DFT results

When monoclinic Hf2Ta3 (C2/m) is calculated with DFT-PBE (remark: doubtful: it includes the strain energy of another functional's geometry), the formation energy from the elements is 0.2 eV/atom.

We ran DFT-PBE on orthorhombic Ga2Al2Sb3As (Fmm2) and found that its formation energy from the elements is -0.2 eV/atom.

We ran PBEsol+D3(BJ) on ZnCd3Se2STe (Pm) (remark: doubtful: it includes the strain energy of another functional's geometry) and found that its formation energy from the elements is -0.5 eV/atom.

We ran DFT-r2SCAN on tetragonal Ag2NiSn (P4/nmm) and found that its formation energy from the elements is 0.0 eV/atom.

We ran MACE-MPA-0 (machine-learned potential) on NiPt3Pd2Au2 (Fmm2) and found that its formation energy from the elements is 0.0 eV/atom.

We ran DFT (LDA) on tetragonal NiZn (remark: doubtful: it includes the strain energy of another functional's geometry) and found that its formation energy from the elements is -0.3 eV/atom.

We ran vdW-DF-C09 on a free-standing 2D crystal of monoclinic HfPt2SSe5 (Cm) (1 monolayer) (remark: doubtful: it includes the strain energy of another functional's geometry) and found that its formation energy from the elements is -0.6 eV/atom.

When a free-standing 2D crystal of Hf2Sn2SeS3Te4 is calculated with DFT-PBE, the formation energy from the elements is -0.6 eV/atom.